Computed values

r²SCAN gives ZrBe<sub>2</sub>SiN<sub>4</sub> in I-42m, No. 121 a ρ of 4.20 g/cm³ and a cohesive energy of the solid of 5.94 eV atom⁻¹.
r²SCAN predicts that Ca3V2O8 in C2/m has a ρ of 3.47 g/cm³, an E<sub>compound</sub> − E<sub>competing</sub> phases of 0 meV/atom and a cohesive energy of the solid of 6.02 eV atom⁻¹. As measured, Ca3V2O8 (II, trigonal, R3c) has a density of 3.172 g/cm³.
GGA-PBEsol predicts that NbCoBa<sub>2</sub>O<sub>6</sub> in Fm-3m, No. 225 has a ρ of 7.08 g/cm³.
r²SCAN predicts that ZnLu<sub>2</sub>SrO<sub>5</sub> in I4/mcm, No. 140 has a ρ of 8.60 g/cm³, an E<sub>compound</sub> − E<sub>competing</sub> phases of 77 meV/atom and a cohesive energy of the solid of 6.02 eV atom⁻¹.
r²SCAN predicts that CsAuF3 in I4/mmm has a ρ of 6.25 g/cm³, an E<sub>compound</sub> − E<sub>competing</sub> phases of 40 meV/atom and a cohesive energy of the solid of 3.26 eV atom⁻¹.
r2SCAN+rVV10 predicts that YCI in C2/m, No. 12 has a ρ of 5.14 g/cm³, an E<sub>compound</sub> − E<sub>competing</sub> phases of -23 meV/atom, a cohesive energy of the solid of 5.56 eV atom⁻¹ and an electronic DOS g(E<sub>F</sub>) of 0.33 per eV per atom.
r2SCAN+rVV10 gives PdK<sub>2</sub>BrF<sub>3</sub> in Pma2, No. 28 a ρ of 3.70 g/cm³, an E<sub>compound</sub> − E<sub>competing</sub> phases of 35 meV/atom and a cohesive energy of the solid of 3.59 eV atom⁻¹.
r²SCAN gives cubic antiperovskite BiBa<sub>3</sub>N a ρ of 6.18 g/cm³, an E<sub>compound</sub> − E<sub>competing</sub> phases of 62 meV/atom and a cohesive energy of the solid of 3.62 eV atom⁻¹.
r2SCAN+rVV10 gives V<sub>3</sub>O<sub>10</sub>As in P-4m2, No. 115 a ρ of 3.73 g/cm³, an E<sub>compound</sub> − E<sub>competing</sub> phases of 14 meV/atom and a cohesive energy of the solid of 5.50 eV atom⁻¹.
r2SCAN+U gives RaMnO2 in P21/c a ρ of 7.33 g/cm³.
r2SCAN+D4 predicts that Bi<sub>2</sub>Ge<sub>2</sub>Te<sub>2</sub>Se<sub>3</sub> in P-3m1, No. 164 has a ρ of 6.63 g/cm³ and an electronic DOS g(E<sub>F</sub>) of 0.016 per eV per atom.
r²SCAN gives Cu5Co3O8 in R-3m a ρ of 6.47 g/cm³, an E<sub>compound</sub> − E<sub>competing</sub> phases of 32 meV/atom and a cohesive energy of the solid of 4.52 eV atom⁻¹.
r2SCAN+rVV10 gives Ag<sub>2</sub>BaC<sub>3</sub>S<sub>2</sub> in R-3m, No. 166 a ρ of 5.17 g/cm³, an E<sub>compound</sub> − E<sub>competing</sub> phases of 53 meV/atom, a cohesive energy of the solid of 5.34 eV atom⁻¹ and an electronic DOS g(E<sub>F</sub>) of 0.00 per eV per atom.
r2SCAN+rVV10 predicts that silver indium telluride in Pna2<sub>1</sub>, No. 33 has a ρ of 5.93 g/cm³, an E<sub>compound</sub> − E<sub>competing</sub> phases of 6 meV/atom and a cohesive energy of the solid of 3.03 eV atom⁻¹. Measurements on AgInTe2 (I-42d) find a cohesive energy of 2.68 eV per atom (heat of atomization). Measurements on AgInTe2 (chalcopyrite, I-42d) find a density of 6.08 g/cm³.
r2SCAN+rVV10 gives Sr<sub>2</sub>PI<sub>2</sub> in C2/m, No. 12 a ρ of 4.29 g/cm³, an E<sub>compound</sub> − E<sub>competing</sub> phases of 40 meV/atom and a cohesive energy of the solid of 3.73 eV atom⁻¹.
r²SCAN predicts that GaInCdTe<sub>4</sub> in I-4, No. 82 has a ρ of 5.58 g/cm³, an E<sub>compound</sub> − E<sub>competing</sub> phases of -1 meV/atom and a cohesive energy of the solid of 2.69 eV atom⁻¹.
r2SCAN+rVV10 predicts that ZnKP in R-3m, No. 166 has a ρ of 2.98 g/cm³, an E<sub>compound</sub> − E<sub>competing</sub> phases of 114 meV/atom and a cohesive energy of the solid of 2.52 eV atom⁻¹.
r²SCAN predicts that Zn<sub>4</sub>CsP<sub>3</sub> in P4/mmm, No. 123 has a ρ of 4.72 g/cm³, an E<sub>compound</sub> − E<sub>competing</sub> phases of -46 meV/atom and a cohesive energy of the solid of 2.51 eV atom⁻¹.
r²SCAN predicts that SrNiSn3 in I4mm has a ρ of 6.80 g/cm³, an E<sub>compound</sub> − E<sub>competing</sub> phases of 0 meV/atom, a cohesive energy of the solid of 3.69 eV atom⁻¹ and an electronic DOS g(E<sub>F</sub>) of 0.34 per eV per atom.
r2SCAN+U+rVV10 gives MnTl<sub>3</sub>Br<sub>5</sub> in C2/c, No. 15 a ρ of 6.57 g/cm³ and an E<sub>compound</sub> − E<sub>competing</sub> phases of 41 meV/atom.
r²SCAN gives NiZrSb in Pnma, No. 62 a ρ of 8.45 g/cm³, an E<sub>compound</sub> − E<sub>competing</sub> phases of 5 meV/atom, a cohesive energy of the solid of 4.98 eV atom⁻¹ and an electronic DOS g(E<sub>F</sub>) of 0.48 per eV per atom.
r²SCAN predicts that Pt<sub>2</sub>CoSe<sub>4</sub> in Fd-3m, No. 227 has a ρ of 9.11 g/cm³, an E<sub>compound</sub> − E<sub>competing</sub> phases of 89 meV/atom, a cohesive energy of the solid of 4.05 eV atom⁻¹ and an electronic DOS g(E<sub>F</sub>) of 0.28 per eV per atom.
r²SCAN predicts that Sn<sub>2</sub>CuCo<sub>3</sub>Zr<sub>2</sub> in P-4m2, No. 115 has a ρ of 8.77 g/cm³, an E<sub>compound</sub> − E<sub>competing</sub> phases of 61 meV/atom, a cohesive energy of the solid of 4.82 eV atom⁻¹ and an electronic DOS g(E<sub>F</sub>) of 0.39 per eV per atom.
r2SCAN+U+rVV10 gives titanium dibromide in Fd-3m, No. 227 a ρ of 4.22 g/cm³ and an E<sub>compound</sub> − E<sub>competing</sub> phases of 9 meV/atom. Experimentally, TiBr2 (CdI2 type, P-3m1) has a density of 4.66 g/cm³ (X-ray diffraction).
r2SCAN+rVV10 gives FeIClF in P4<sub>2</sub>mc, No. 105 a ρ of 4.30 g/cm³ and a cohesive energy of the solid of 3.47 eV atom⁻¹.
r²SCAN predicts that OsCrBa<sub>2</sub>O<sub>6</sub> in R3m, No. 160 has a ρ of 7.62 g/cm³ and a cohesive energy of the solid of 5.67 eV atom⁻¹.
r2SCAN+U predicts that MoTaBa<sub>2</sub>O<sub>6</sub> in Fm-3m, No. 225 has a ρ of 7.71 g/cm³ and an E<sub>compound</sub> − E<sub>competing</sub> phases of -80 meV/atom.
r²SCAN gives RuPS in P2<sub>1</sub>/c, No. 14 a ρ of 5.97 g/cm³ and a cohesive energy of the solid of 4.99 eV atom⁻¹. In experiments on RuPS (P21/c), the density is 6.04 g/cm³ (arsenopyrite type, 298 K, X-ray density).
r2SCAN+D4 gives thiocyanogen in C2/c, No. 15 a ρ of 1.68 g/cm³ and an E<sub>compound</sub> − E<sub>competing</sub> phases of 555 meV/atom.
GGA-PBE gives BeTbSi<sub>2</sub> in Cmcm, No. 63 a ρ of 5.65 g/cm³, an E<sub>compound</sub> − E<sub>competing</sub> phases of 80 meV/atom and an electronic DOS g(E<sub>F</sub>) of 0.35 per eV per atom.
r²SCAN gives FeCrS3 in Pnma a ρ of 3.67 g/cm³, an E<sub>compound</sub> − E<sub>competing</sub> phases of 69 meV/atom and a cohesive energy of the solid of 4.14 eV atom⁻¹.
r²SCAN predicts that YFe4B12 in Immm has a ρ of 3.99 g/cm³, an E<sub>compound</sub> − E<sub>competing</sub> phases of 617 meV/atom, a cohesive energy of the solid of 5.42 eV atom⁻¹ and an electronic DOS g(E<sub>F</sub>) of 0.27 per eV per atom.